First-principles data

Calculations on AgPdY2 (P4/mmm) (+2% (110) biaxial strain, out-of-plane dimension fixed) with PET-OMat-S (machine-learned potential) (remark: without LO-TO splitting) yield a maximum zone-center phonon frequency (no LO-TO splitting) of 144 1/cm. With HSE06, we obtain for ordered Na0.5Li0.5NbO3 (R3) (remark: doubtful: it includes the strain energy of another functional's geometry) a ΔH_mix relative to LiNbO3 (R-3) and NaNbO3 (R-3) of 9.673 meV per atom. Calculations on BaLi2Ni3 (P6/mmm) with MACE-MPA-0 (machine-learned potential) yield a bulk modulus B0 of 57 GPa. With AM05, we obtain for antiperovskite Sr3PbO (Pm-3m) (-2% biaxial strain in the (110) plane) (remark: without LO-TO splitting) a maximum zone-center phonon frequency (no LO-TO splitting) of 280 1/cm. Calculations on ordered Ba2In1.5Ga1.5Si (Imm2) with r²SCAN (remark: doubtful: the cell and its end members may not have kept one structure) yield a ΔH_mix relative to Ba2Ga3Si (P-6m2) and Ba2In3Si (P-6m2) of 5.262 meV per atom. With optB86b-vdW, we obtain for Ag3FO4Te (P-43m) a V/N of 15.7 Å³ per atom. Calculations on CuMgPd2 (P4/mmm) with rVV10 yield a V/N of 15.0 Å³ per atom. With r²SCAN, we obtain for ordered Sn0.25Ge0.125Si0.625 (Pmm2) a length of lattice vector a of 4.045 angstrom, a unit-cell parameter b of 8.128 angstrom, a c-axis lattice parameter of 5.775 angstrom, a density of 3.939 g/cc, an average nearest-neighbor distance ⟨dNN⟩ of 2.426 angstrom and an average nearest-neighbor distance around Sn (CN = 4) of 2.594 angstrom.